Computed values

DFT (PBEsol) gives a neutral Au vacancy in AuAl (space group P4/nmm) (32-atom cell) an electronic density of states near the Fermi level (within about 0.4 eV) of 0.261 states/eV per atom. SCAN+rVV10 predicts that trigonal Al3Ga2RuSc3 (space group P31m, no. 157) has an electronic density of states near the Fermi level (within about 0.4 eV) of 0.515 states/eV per atom. DFT-LDA gives trigonal ZnTi6As2 (space group P31m, no. 157) an electronic density of states near the Fermi level (within about 0.4 eV) of 0.847 states/eV per atom. HSEsol gives As substituting for In in L12 Pt3In (space group Pm-3m) (25% As) an electronic density of states near the Fermi level (within about 0.4 eV) of 0.434 states/eV per atom. DFT (PBEsol) gives neutral antisite Pt on the Y sublattice (site 2 of 2) in tetragonal Pt12TaY3 (space group P4/mmm, no. 123) (calculated in a cell of 32 atoms) an electronic density of states near the Fermi level (within about 0.4 eV) of 0.629 states/eV per atom. DFT (PBEsol) gives Zn at the Al position (site 1 of 5) in tetragonal Al5Ru8Ti3 (space group I4mm, no. 107) (site fraction 1/10) an electronic density of states near the Fermi level (within about 0.4 eV) of 0.714 states/eV per atom. DFT-LDA gives Au at the Pd position in orthorhombic PdPtTi2 (space group Cmmm, no. 65) (site fraction 1/8) an electronic density of states near the Fermi level (within about 0.4 eV) of 1.106 states/eV per atom. r2SCAN meta-GGA predicts that Cd substituting for Au (next to 7 Al) in CoAu3Al6 (space group P3m1) (1 in 12) has an electronic density of states near the Fermi level (within about 0.4 eV) of 0.236 states/eV per atom. PBEsol+SOC predicts that D0c AlPt3 has an electronic density of states near the Fermi level (within about 0.4 eV) of 0.543 states/eV per atom. v2-sregTM gives W at the Ta position in triclinic Ta2Cr2C3 (space group P-1, no. 2) (site fraction 1/10) an electronic density of states near the Fermi level (within about 0.4 eV) of 0.514 states/eV per atom. DFT (PBEsol) predicts that tetragonal Al2Ag2La (space group I4/mmm, no. 139) has an electronic density of states near the Fermi level (within about 0.4 eV) of 0.644 states/eV per atom. HSE06 hybrid DFT gives neutral antisite W on the Se sublattice (site 3 of 7) in triclinic Re2W2SSe7 (space group P1, no. 1) (calculated in a cell of 24 atoms) (remark: doubtful: the cells may differ in a second way, such as a distortion that only some of them made, so their differences needn't come from the stated change) an electronic density of states near the Fermi level (within about 0.4 eV) of 0.260 states/eV per atom.